First-principles data

Calculations on FePd [#221] with PBE (remark: not the ground state) yield an energy of formation of 0.0 eV per atom.
Calculations on Pt2NiSi6 [P-3m1] with PET-OMat-S (machine-learned potential) yield an energy of formation of -0.4 eV per atom.
With MACE-MPA-0 (machine-learned potential), we obtain for Th2InH4 [I4/mcm] an energy of formation of -0.5 eV per atom.
With LDA, we obtain for AlTaO4 [#115] an energy of formation of -3.1 eV per atom.
With PBE, we obtain for TmPrMn7P4 [Pmn21] an energy of formation of -0.7 eV per atom.
With PBEsol, we obtain for Nb4RuAlC2 [#164] (remark: doubtful: it includes the strain energy of another functional's geometry) an energy of formation of -0.5 eV per atom.
With rev-vdW-DF2, we obtain for PdSeS [#14] an energy of formation of -0.3 eV per atom.
With LDA, we obtain for Ta6WSi7 [#12] an energy of formation of -0.2 eV per atom.
Calculations on Zr2TiSiO8 [I-4m2] with SevenNet-l3i5 (machine-learned potential) yield an energy of formation of -3.1 eV per atom.
With MACE-MPA-0 (machine-learned potential), we obtain for SnC2SiO8 [Immm] (remark: doubtful: it relaxed to a cell whose proportions differ from the given one's by over 8%) an energy of formation of -1.1 eV per atom.
Calculations on Pb2AlNbO6 [#123] with LAK yield an energy of formation of -2.4 eV per atom.
With r2SCAN, we obtain for Ba2LaVO6 [#12] (remark: doubtful: it includes the strain energy of another functional's geometry) an energy of formation of -3.1 eV per atom.
Calculations on MgZnO2 [#5] with r²SCAN+D3(BJ) (remark: doubtful: it includes the strain energy of another functional's geometry) yield an energy of formation of -2.3 eV per atom.
Calculations on LaLuO3 [#156] with WC (remark: doubtful: it includes the strain energy of another functional's geometry) yield an energy of formation of -3.6 eV per atom.
Calculations on PbGe2SiO8 [#35] with r2SCAN (remark: doubtful: it includes the strain energy of another functional's geometry) yield an energy of formation of -1.7 eV per atom.
With SevenNet-l3i5 (machine-learned potential), we obtain for PbSi3C2Ge2 [#6] (remark: doubtful: it relaxed to a cell whose proportions differ from the given one's by over 8%) an energy of formation of 0.3 eV per atom.